Q: What does r²SCAN give for RbLuF4 (space group Cmcm)?
A: The theoretical electronic band gap is 6.14 eV.

Q: What does HSE06 give for RuAsTe (space group P2_1/c, monoclinic)?
A: The theoretical electronic band gap is 0.73 eV.